SrCd2Ga2 in I4/mmm by DFT-r2SCAN → volume 23 Å³/atom
C₁₃H₉ClN₂O₂S in P1̄, No. 2 by r2SCAN+rVV10 → distance to the convex hull 291 meV atom⁻¹, cohesive energy Ec 5.15 eV per atom, crystallographic density Dx 1.66 g cm⁻³
Mg₂TiRh₄In in P4/mmm, No. 123 by DFT-r2SCAN → Ti 3d contribution to N(EF) in states per eV per Ti atom 0.29, Rh 4d contribution to N(EF) in states per eV per Rh atom 0.24, In 5s contribution to N(EF) in states per eV per In atom 0.013, In 5p contribution to N(EF) in states per eV per In atom 0.19
AuGeBi in C2, No. 5 by r2SCAN+rVV10 → average Bader volume per Au atom 26.9 Å3, average Bader volume per Ge atom 20.4 Å3, average Bader volume per Bi atom 29.8 Å3
LiCuNpS₃ in Cmcm, No. 63 by DFT-r2SCAN → hole mass along the a-axis 2.5 m₀, hole effective mass along the b axis 7.8 m₀, effective mass of holes in the c direction 9.6 m₀
IrSeBr in P3m1 by r2SCAN+rVV10 → distance to the convex hull 54 meV atom⁻¹, cohesive energy Ec 4.26 eV per atom, crystallographic density Dx 8.60 g cm⁻³, ΔEf with SOC -0.319 eV per atom
Y₂CoTiO₆ in P2₁/c, No. 14 by r2SCAN+U shifted to the HSE06 gap → direct absorption onset at α = 1 μm⁻¹ 3.97 eV, computed absorption edge offset above Eg 0.15 eV, direct absorption onset at α = 10 μm⁻¹ 4.26 eV, direct absorption coefficient at 589 nm 0.00 per μm, theoretical maximum power conversion efficiency of a 0.5 μm thick solar cell from direct absorption 0.1 %
ScCoB₂ in Pnma, No. 62 by DFT-r2SCAN → elastic constant C44 182 GPa, elastic constant C55 146 GPa, elastic constant C66 131 GPa
K₃UV₂Se₆ in C2/m, No. 12 by r2SCAN+rVV10 → hole mass 8° off the bc-plane normal 3.5 m₀, hole effective mass along the b axis 3.5 m₀, m* of holes at 8° from the c-axis 9.9 m₀
HfCuAs2 in P4/nmm by DFT-r2SCAN → average interband dielectric loss factor ε″ over the 800–2500 nm band 24
WMnFe in R3̄m, No. 166 by DFT-r2SCAN → logarithmic volume derivative of the magnetic moment 2.41, B 202 GPa
RbK₂Gd(AsO₄)₂ in P3̄m1, No. 164 by r2SCAN shifted to the HSE06 gap → no(589 nm) 1.69, RI at 589 nm (along c) 1.71